{"formula": "La4IrCu2Si3HCl", "sg": "P3m1, No. 156", "xc": "DFT-r2SCAN", "shear modulus μ [GPa]": 37, "Young modulus [GPa]": 95}
{"formula": "Zr4O6(OH)4·H2O", "sg": "Cc, No. 9", "xc": "DFT-r2SCAN", "ΔE_f [eV/atom]": -2.5}